{"compound": "Cu2AlGaO4 (11-20) surface", "space_group": "P-3m1", "system": "7.4 Å film", "method": "PET-OMat-S+D3(BJ) (machine-learned potential)", "surface energy σ [J/m^2]": 1.5}